Computed values

VCr₃B₂ (Fmm2) by DFT (r2SCAN) → mean distance from V to its 15 nearest neighbours 2.539 Å